Calculated properties

1. HfSn2GeO8 in Immm: HSE06@PBE calculated largest energy gap near the Fermi level 3.218 eV, calculated ε(lowest unoccupied) − ε(highest occupied) 3.218 eV
2. Mg2SrAs2 in P-3m1, no. 164, with -3% equibiaxial strain parallel to (0001) in the ordered crystal's frame: PBEsol calculated largest energy gap near the Fermi level 1.397 eV, calculated ε(lowest unoccupied) − ε(highest occupied) 1.397 eV